Formula, Case, Method, Remark, Initial-state part of the Cl 2p3/2 shift (relative to Cl bonded to Si in gaseous SiMe3Cl) [eV]
bare hexagonal La2O3(0001), "Cl atom (bonded to 3 La of the surface) of reacted SiMe3Cl (split into C3H9Si (on O) and Cl (on La)), coverage 0.83 per nm²", r2SCAN ΔSCF on r2SCAN+rVV10 geometries, not checked against measurements; other products may be lower, -1.41